DFT results

glaserite-type K₃ScV₂O₈ by r²SCAN → formation energy -2.80 eV per atom
LaRhSb [Pnma, No. 62] by r2SCAN+rVV10 → formation energy -1.10 eV per atom
TmPdGe [Imm2, No. 44] by r²SCAN → formation energy -1.05 eV per atom
ThCoP [P6₃/mmc, No. 194] by r²SCAN → formation energy -1.11 eV per atom
Sr₃LaRhO₆ [R-3c, No. 167] by r²SCAN → formation energy -2.73 eV per atom
Ba₂CdO₂Br₂ [C2/m, No. 12] by r2SCAN+rVV10 → formation energy -2.34 eV per atom
TiNbC₂ [R-3m, No. 166] by r²SCAN → formation energy -0.84 eV per atom
CsTlCl₃ [Fm-3m, No. 225] by r2SCAN+rVV10 → formation energy -1.62 eV per atom